Simulation summary

Compound	Symmetry	lab value	Method	Formation energy from the elements [eV per atom]
cubic Cs2I6InSb	Fm-3m, cubic	-	r2SCAN+rVV10	-1.0
CsBaBr3	Pnma	-	DFT (r2SCAN)	-2.3
LiAs5O12	P21/m	-	r2SCANh	-1.3
LuBiWO6	Pc	-	hybrid DFT (HSE06)	-2.3
orthorhombic HORb	Cmc2_1, orthorhombic	HORb (P21/m): formation enthalpy = -418.2 kJ/mol, or -1.445 eV/atom (298.15 K)	hybrid DFT (HSE06)	-1.3
NiFe2TiO6	R-3	-	r2SCAN+rVV10	-2.1
cubic LaO4Pd3	Pm-3n, cubic	-	DFT (PBE)	-1.4
monoclinic Cu2Mn4Te5	C2, monoclinic	-	DFT (r2SCAN)	-0.4